Task: estimate the r2SCAN result for DyRhZn in Pnma, orthorhombic.
Answer: elastic constant (C44) 51.9 GPa, elastic constant (C55) 32.6 GPa and elastic constant (C66) 32.1 GPa

Task: estimate the r²SCAN+rVV10 result for C15H14N4O in P-1, triclinic.
Answer: distance to the next valence band 0.01 eV

Q: What does r2SCAN give for BaCuP in I41md, tetragonal?
A: The distance to the next valence band is 0.35 eV.

Task: estimate the r2SCAN result for Mg2Pd3Al in Cmmm, orthorhombic.
Answer: elastic constant (C11) 191 GPa, elastic constant (C12) 60.1 GPa, elastic constant (C13) 109 GPa, elastic constant (C22) 190 GPa, elastic constant (C23) 108 GPa and elastic constant (C33) 132 GPa

Q: What does r2SCAN give for Th5Ge4As in I4/m, tetragonal?
A: The electrons per atom (filled shells, Th 6d) is 2.6, the electrons per atom (filled shells, Th 5f) is 0.4, the band centre from the Fermi level (filled shells, Th 5f) is -1.45 eV, the electrons per atom (filled shells, Ge 4s) is 1.3, the band centre from the Fermi level (filled shells, Ge 4s) is -7.89 eV and the electrons per atom (filled shells, Ge 4p) is 3.0.

Task: estimate the r2SCAN result for Zr2MnFe in P4/mmm.
Answer: reflectance (450 nm) 45 %, reflectance (550 nm) 43 %, reflectance (633 nm) 45 % and reflectance (650 nm) 46 %

Task: estimate the r2SCAN result for YSc12In3 in P4/mmm, tetragonal.
Answer: field gradient Vzz (Y) 4.11 ×10²¹ V/m² and field gradient's asymmetry (Y) 0.00

Task: estimate the r²SCAN shifted to the HSE06 gap result for K4CePu3O12 in P-1, triclinic.
Answer: refractive index at 589 nm (at 49° from c) 2.24, refractive index at 589 nm (at 47° from b) 2.28 and refractive index at 589 nm (at 53° from a) 2.43

Q: What does r2SCAN give for Pd12AgAl3 in P4/mmm, tetragonal?
A: The interband ε2 (3 eV) is 11 and the interband ε2 (5 eV) is 5.4.

Q: What does r2SCAN give for Sr2Ag3ZnGe4 in P-4m2, tetragonal?
A: The interband ε2 (3 eV) is 12 and the interband ε2 (5 eV) is 6.0.

Q: What does r²SCAN shifted to the HSE06 gap give for Mg3WO6 in R-3, rhombohedral?
A: The refractive index at 589 nm (across c) is 2.04 and the refractive index at 589 nm (along c) is 2.02.

Task: estimate the r2SCAN result for K2UO2F4 in C2/m, monoclinic.
Answer: energy above hull 28 meV/atom, cohesive energy 5.15 eV/atom, density 4.74 g/cm³ and formation energy with spin-orbit coupling -3.343 eV/atom